DFT results

When Fe on Hf's site in monoclinic HfO2 in P21/c (net spin 4 μB at charge 0 and 5 μB at charge -1) is calculated with HSE06 + one-dimensional multiphonon theory (remark: the spin is unsure; the host also self-traps holes; from an extrapolated curve; near or past the s-wave limit, so it only shows fast capture; such values missed their lab check badly, and real capture can be far faster), the direct non-radiative multiphonon capture cross-section for holes at 300 K, defect initially in charge state -1 is 3.1e-14 cm², the direct non-radiative multiphonon capture cross-section for holes at 150 K, defect initially in charge state -1 is 6.9e-14 cm², the direct non-radiative multiphonon capture cross-section for holes at 450 K, defect initially in charge state -1 is 1.9e-14 cm², the nonradiative hole capture coefficient at 300 K, direct multiphonon emission, for a centre initially in charge state -1 is 2.1e-07 cm³/s and the thermal activation energy of σp near 300 K, hole capture by the defect in charge state -1 is -0.03 eV.